DFT results

Formula & Space group & Case & Theory & K_0 [GPa] \\
\hline
cubic Y3InN & #221 & in the unit cell of Y3TiN & GGA-PBEsol & 95 \\
cubic PdSi & #221 & - & optB88-vdW & 125 \\
K2ZrF4Br2 & I4/mmm & - & DFT-LDA & 26 \\
tetragonal Co3Cu5 & #123 & - & EAM (force field) & 132 \\
monoclinic HfMoW2O10 & #8 & - & MACE-MPA-0 (machine-learned potential) & 167 \\
trigonal CdSnCl6 & #149 & - & MACE-MPA-0 (machine-learned potential) & 21 \\
cubic Ag3PSe4 & #215 & - & MACE-MPA-0 (machine-learned potential) & 42 \\
Al2PAs & P1 & - & SevenNet-0 (machine-learned potential) & 82 \\
cubic TiNb4Mo & #216 & in the unit cell of TiV4Mo & GGA-PBEsol & 391 \\
tetragonal Hf5Zn4Al & #123 & - & HSE06 hybrid DFT & 118 \\
tetragonal MgHg4Se2Te3 & #119 & - & SevenNet-l3i5 (machine-learned potential) & 37 \\
tetragonal Mg8Ag6AlIn & #139 & - & PET-OMAD-S (machine-learned potential) & 60 \\